{"compound": "BaMgRuGa2", "space_group": "P4/mmm", "method": "r2SCAN", "abs. cross section per particle volume (small sphere in water, 400–700 nm) [μm²/μm³]": 10, "abs. cross section per particle volume (small sphere in water, 700–1350 nm) [μm²/μm³]": 3.5}
{"compound": "cubic MgIn3", "space_group": "Pm-3m", "method": "r2SCAN", "abs. cross section per particle volume (small sphere in water, 400–700 nm) [μm²/μm³]": 3.6, "abs. cross section per particle volume (small sphere in water, 700–1350 nm) [μm²/μm³]": 0.84}
{"compound": "tetragonal Ca2Zn3Al5", "space_group": "P-4m2", "method": "r2SCAN", "abs. cross section per particle volume (small sphere in water, 400–700 nm) [μm²/μm³]": 11, "abs. cross section per particle volume (small sphere in water, 700–1350 nm) [μm²/μm³]": 4.9}
{"compound": "tetragonal Ba2Pd4ZnGe3", "space_group": "P-4m2", "method": "r2SCAN", "abs. cross section per particle volume (small sphere in water, 400–700 nm) [μm²/μm³]": 32, "abs. cross section per particle volume (small sphere in water, 700–1350 nm) [μm²/μm³]": 6.0}